formula  space group  case  functional  remark  result
HfNbO6Pb2  P4/mmm, no. 123  +0.75% biaxial strain parallel to (100)  GGA-PBEsol  doubtful  DOS near EF (about ±0.2 eV) 0.338 states/eV per atom
Gd2AgC10  Cmmm  -  PBE+U  -  maximum local spin moment 6.880 μ_B
NbPt3S4Se4  P3m1, no. 156  -  GGA-PBEsol  -  DOS near EF (about ±0.4 eV) 0.588 states/eV per atom
Gd2AlGaO6  Cm  -  GGA-PBEsol  -  formation enthalpy -2.8 eV per atom
C3Ge2Sn5  R3m, no. 160  -  GGA-PBE  -  formation enthalpy 0.6 eV per atom
Ir2Ru  Amm2, no. 38  in the unit cell of RuCo2  GGA-PBEsol  -  DOS near EF (about ±0.2 eV) 0.708 states/eV per atom
CdHgS2  P-4m2, no. 115  -0.75% biaxial strain parallel to (001)  MACE-MPA-0 (machine-learned potential)  -  volume 27 Å³/atom
AgBrClNa  R3m, no. 160  -  GGA-PBEsol  -  lowest zone-center optical phonon frequency (negative if imaginary) 73.34 cm-1; mean clamped-ion dielectric constant 3.874
tetragonal O3PbTi  P4mm, no. 99  +1.6% biaxial (001) strain at constant perpendicular cell length  GGA-PBE  doubtful: it relaxed to a cell whose proportions differ from the given one's by over 8%  lowest zone-center optical phonon frequency (negative if imaginary) 93.29 cm-1
CrFeGe  P6_3/mmc, no. 194  -  GGA-PBE  -  DOS near EF (about ±0.2 eV) 0.809 states/eV per atom; DOS spin polarization near EF 22.93 %; maximum local spin moment 1.946 μ_B
NiCu3Al4  P4/mmm  -  LDA  -  DOS near EF (about ±0.2 eV) 0.234 states/eV per atom
MoN5Nb2Ti2  Cm, no. 8  -  PET-OMAD-S (machine-learned potential)  -  volume 10 Å³/atom